DFT results

Crystal & Symmetry & Case & Functional & Remark & Result \\
\hline
Sc$_{6}$Zr$_{2}$Ag & - & (10$\bar{1}$0)-oriented film, approximately 15 Å thick, indexed in the ordered unit cell, with Lu on the outermost Sc sites & DFT (PBEsol) & - & WF 3.62 eV \\
ZrPtZn$_{2}$ & F$\bar{4}$3m & zinc-site aluminum (next to 4 Pt and 4 Zn), on 1 of 16 sublattice sites & DFT (PBEsol) & - & DOS within ~0.4 eV of E$_{F}$ 0.314 states/eV per atom \\
AgAl & - & (100)-oriented film, film thickness ~9 Å, {110}-oriented with respect to the parent cubic axes, In in place of the outermost Al & DFT (PBEsol) & - & theoretical E$_{g}$ 0.00 eV \\
ZrCr2Al4 & I4/mmm & (101) surface, 3.9 Å film & DFT (PBEsol) & - & surface energy γ 1.70 J m⁻² \\
ZrPd$_{2}$Si$_{2}$ & I4/mmm & neutral vacant zirconium site, 25-atom host supercell & HISS & - & DOS within ~0.4 eV of E$_{F}$ 0.422 states/eV per atom \\
CoPSe & Pca2$_{1}$ & (100) face, t$_{film}$ = 11.0 Å & r2SCAN meta-GGA & - & valence band maximum below the vacuum level 5.23 eV \\
TiCu$_{2}$Al & Fm$\bar{3}$m & titanium-site zirconium, on 1 of 8 sublattice sites & HSE06 hybrid DFT & - & substitution energy -0.25 eV \\
TaVMo & P4/nmm & (100) face, t$_{film}$ = 4.7 Å & r2SCAN meta-GGA & - & average nearest-neighbor distance ⟨d$_{NN}$⟩ 2.529 Å; z$_{max}$ − z$_{min}$ of the slab's atomic positions 2.951 Å; shortest interatomic distance 2.410 Å \\
AgHg$_{2}$InS$_{4}$ & I$\bar{4}$2m & mercury-site zinc, on 1 of 8 sublattice sites & r2SCAN meta-GGA & - & cell parameter a 5.875 Å; lattice constant c 11.52 Å; mean dopant–neighbour distance over the 4 closest atoms 2.360 Å; ΔV/V (per-atom volumes) -1.839 % \\
Au4Cu3In & C2/m & - & DFT (PBEsol) & doubtful: it relaxed to a cell whose proportions differ from the given one's by over 8% & DOS within ~0.4 eV of E$_{F}$ 0.292 states/eV per atom \\
In7P2Sb5 & P1 & neutral P vacancy (site 1 of 2), 28-atom cell & r2SCAN meta-GGA & - & average outward displacement of the defect's nearest neighbors -0.298 Å; largest host-atom relaxation distance 0.643 Å \\
fcc Ac & - & - & MACE-MPA-0 (machine-learned potential) & - & Voigt–Reuss–Hill shear modulus 20.17 GPa; VRH-averaged elastic modulus E 50.14 GPa; C$_{11}$ 54.48 GPa; C$_{12}$ 21.49 GPa; C$_{44}$ 23.08 GPa; polycrystalline Poisson's ratio ν (Hill average) 0.243 \\
In$_{2}$PbF$_{4}$ & - & neutral lead-on-indium antisite defect in a sheet, 28-site supercell, all Δμ = 0 relative to the elemental phases & r²SCAN+rVV10 & - & energy of formation 1.53 eV \\
pyrochlore Lu$_{2}$Sn$_{2}$O$_{7}$ & - & lutetium-site strontium, on 1 of 8 sublattice sites & r2SCAN meta-GGA & doubtful: the moment doesn't fit the electron count, so bands are partly filled on this k-mesh & theoretical largest spacing between adjacent energy levels near the Fermi level 3.473 eV; theoretical energy of the lowest unoccupied state relative to the highest occupied state 0.000 eV \\
Ca$_{2}$NF & Fd$\bar{3}$m & (001) face, t$_{film}$ = 7.4 Å & PBEsol+D3(BJ) & - & electron affinity 0.55 eV \\
Zr$_{5}$Sn$_{3}$Si & P6$_{3}$/mcm & tin-site arsenic, on 1 of 12 sublattice sites & DFT (PBEsol) & - & DOS within ~0.4 eV of E$_{F}$ 0.553 states/eV per atom \\